DFT results

At the r2SCAN level, LaMgPt2Al2 (P-3m1) shows a shear modulus of 31.5 GPa, an elastic modulus of 85.7 GPa, a Poisson's ratio of 0.36, a ρ_calc of 8.49 g/cm³, a hydrostatic bulk modulus of 100 GPa and an elastic anisotropy (universal index) of 1.1. At the r2SCAN level, Y2Au4ZnSi3 (P-4m2) shows a shear modulus of 41.3 GPa, an elastic modulus of 111 GPa, a Poisson's ratio of 0.35, a ρ_calc of 9.97 g/cm³, a hydrostatic bulk modulus of 124 GPa and an elastic anisotropy (universal index) of 0.21. According to r2SCAN, Er3Rh3Ga8 (Immm) has a shear modulus of 54.0 GPa, an elastic modulus of 139 GPa, a Poisson's ratio of 0.29, a ρ_calc of 9.27 g/cm³, a hydrostatic bulk modulus of 108 GPa and an elastic anisotropy (universal index) of 0.22. According to r2SCAN, Ca2LaSbO6 (Pc) has a shear modulus of 65.9 GPa, an elastic modulus of 170 GPa, a Poisson's ratio of 0.29, a ρ_calc of 5.31 g/cm³, a hydrostatic bulk modulus of 134 GPa and an elastic anisotropy (universal index) of 0.19. According to r²SCAN+rVV10, La8As3PS4 (R-3m) has a shear modulus of 45.7 GPa, an elastic modulus of 115 GPa, a Poisson's ratio of 0.26, a ρ_calc of 5.72 g/cm³, a hydrostatic bulk modulus of 79.3 GPa and an elastic anisotropy (universal index) of 1.2. At the r2SCAN level, Ti5MnAl2 (I4/mmm) shows a shear modulus of 51.5 GPa, an elastic modulus of 132 GPa, a Poisson's ratio of 0.28, a ρ_calc of 4.58 g/cm³, a hydrostatic bulk modulus of 98.6 GPa and an elastic anisotropy (universal index) of 0.35. According to r2SCAN, Sc6NiAl2 (P-62m) has a shear modulus of 41.2 GPa, an elastic modulus of 104 GPa, a Poisson's ratio of 0.27, a ρ_calc of 3.36 g/cm³, a hydrostatic bulk modulus of 74.3 GPa and an elastic anisotropy (universal index) of 0.21. At the r²SCAN+rVV10 level, C12H16AgBF4N4O2 (P-4) shows a shear modulus of 5.7 GPa, an elastic modulus of 15.3 GPa, a Poisson's ratio of 0.33, a ρ_calc of 1.82 g/cm³, a hydrostatic bulk modulus of 15.4 GPa and an elastic anisotropy (universal index) of 2.1. According to r²SCAN+rVV10, La2SeS2 (Immm) has a shear modulus of 15.5 GPa, an elastic modulus of 42.3 GPa, a Poisson's ratio of 0.36, a ρ_calc of 4.24 g/cm³, a hydrostatic bulk modulus of 50.3 GPa and an elastic anisotropy (universal index) of 5.9. At the r2SCAN level, Fe2CoNi8 (C2/m) shows a shear modulus of 99.6 GPa, an elastic modulus of 258 GPa, a Poisson's ratio of 0.30, a ρ_calc of 8.98 g/cm³, a hydrostatic bulk modulus of 212 GPa and an elastic anisotropy (universal index) of 1.2. According to r2SCAN, K3VMo3O13·2H2O (C2/m) has a shear modulus of 15.6 GPa, an elastic modulus of 40.1 GPa, a Poisson's ratio of 0.28, a ρ_calc of 3.41 g/cm³, a hydrostatic bulk modulus of 30.7 GPa and an elastic anisotropy (universal index) of 0.42. At the r²SCAN+U level, Ba3CrSn2O9 (C2/m) shows a shear modulus of 106 GPa, an elastic modulus of 261 GPa, a Poisson's ratio of 0.23, a ρ_calc of 6.98 g/cm³, a hydrostatic bulk modulus of 162 GPa and an elastic anisotropy (universal index) of 0.02. At the r2SCAN level, CrFe5Al6 (Cmmm) shows a shear modulus of 63.6 GPa, an elastic modulus of 162 GPa, a Poisson's ratio of 0.27, a ρ_calc of 5.24 g/cm³, a hydrostatic bulk modulus of 114 GPa and an elastic anisotropy (universal index) of 4.5. According to r2SCAN, ZrCuGa (P63/mmc) has a shear modulus of 73.4 GPa, an elastic modulus of 186 GPa, a Poisson's ratio of 0.26, a ρ_calc of 7.55 g/cm³, a hydrostatic bulk modulus of 130 GPa and an elastic anisotropy (universal index) of 0.36. According to r2SCAN, Pd5P2 (C2/c) has a shear modulus of 32.2 GPa, an elastic modulus of 90.4 GPa, a Poisson's ratio of 0.40, a ρ_calc of 9.46 g/cm³, a hydrostatic bulk modulus of 153 GPa and an elastic anisotropy (universal index) of 2.9. According to r²SCAN+rVV10, C8H10Ag2N6O4S (C2/c) has a shear modulus of 10.2 GPa, an elastic modulus of 27.3 GPa, a Poisson's ratio of 0.34, a ρ_calc of 2.81 g/cm³, a hydrostatic bulk modulus of 27.6 GPa and an elastic anisotropy (universal index) of 1.6. At the r2SCAN level, CaNi4SbP2 (P4/mmm) shows a shear modulus of 45.9 GPa, an elastic modulus of 122 GPa, a Poisson's ratio of 0.33, a ρ_calc of 6.41 g/cm³, a hydrostatic bulk modulus of 122 GPa and an elastic anisotropy (universal index) of 1.9. According to r2SCAN, Bi12TiO20 (I23) has a shear modulus of 31.7 GPa, an elastic modulus of 81.1 GPa, a Poisson's ratio of 0.28, a ρ_calc of 8.96 g/cm³, a hydrostatic bulk modulus of 61.3 GPa and an elastic anisotropy (universal index) of 0.70. In experiments on it, the density is 9074 kg/m³. According to r2SCAN, Y3Mg2RhPt2Zn (Amm2) has a shear modulus of 32.6 GPa, an elastic modulus of 87.6 GPa, a Poisson's ratio of 0.34, a ρ_calc of 7.88 g/cm³, a hydrostatic bulk modulus of 93.7 GPa and an elastic anisotropy (universal index) of 0.49. According to r2SCAN, LaSc4Al5 (P4/mmm) has a shear modulus of 40.2 GPa, an elastic modulus of 102 GPa, a Poisson's ratio of 0.27, a ρ_calc of 3.63 g/cm³, a hydrostatic bulk modulus of 72.8 GPa and an elastic anisotropy (universal index) of 5.8. According to r2SCAN, FeIr2 (C2/m) has a shear modulus of 146 GPa, an elastic modulus of 374 GPa, a Poisson's ratio of 0.28, a ρ_calc of 17.9 g/cm³, a hydrostatic bulk modulus of 280 GPa and an elastic anisotropy (universal index) of 0.60. According to r²SCAN+rVV10, Mn3PtS8 (R-3m) has a shear modulus of 22.6 GPa, an elastic modulus of 56.9 GPa, a Poisson's ratio of 0.26, a ρ_calc of 4.51 g/cm³, a hydrostatic bulk modulus of 30.5 GPa and an elastic anisotropy (universal index) of 6.2. At the r²SCAN+U level, Ni2Mn3Sb(PO4)6 (P1) shows a shear modulus of 36.6 GPa, an elastic modulus of 101 GPa, a Poisson's ratio of 0.38, a ρ_calc of 3.73 g/cm³, a hydrostatic bulk modulus of 132 GPa and an elastic anisotropy (universal index) of 3.2. At the r2SCAN level, Y4Cu2ZnGa (R-3m) shows a shear modulus of 36.7 GPa, an elastic modulus of 93.9 GPa, a Poisson's ratio of 0.28, a ρ_calc of 5.86 g/cm³, a hydrostatic bulk modulus of 70.8 GPa and an elastic anisotropy (universal index) of 0.16.